Computed values

The (110) surface of RbNa₂Bi [Fm-3m, No. 225] (14.1 Å film) was studied in HISS, where its calculated direct band gap equals 0.458 eV.
NaLuO₂ [R-3m, No. 166] was studied in HSE, where its calculated direct band gap equals 5.492 eV.
The (010) surface of ordered Sc₀.₂In₀.₈N [Cm, No. 8] (3.5 Å film) was studied in HSE, where its calculated direct band gap equals 2.008 eV.
CdAlCl₄ [P-1, No. 2] was studied in LDA, where its calculated direct band gap equals 2.902 eV.
Within HSE, the (100) surface of Ba₂CaB₂S₆ [C2/m, No. 12] (14.9 Å film) is found to have a calculated direct band gap of 3.051 eV.
Within r²SCAN, the (010) surface of ordered Mg₀.₅Zn₀.₅S [Pnma, No. 62] (5.5 Å film) is found to have a calculated direct band gap of 2.574 eV.
Within HSE, MgAgCl₃ [P-31m, No. 162] is found to have a calculated direct band gap of 4.718 eV.
When bulk CaTaNO2 (perovskite, Pnma) is measured, the optical gap is 2.4 eV (powder, from absorption onset wavelength, diffuse reflectance). The (100) surface of CaTaNO₂ [I4/mcm, No. 140] (5.4 Å film) was studied in SOGGA, where its calculated direct band gap equals 2.413 eV.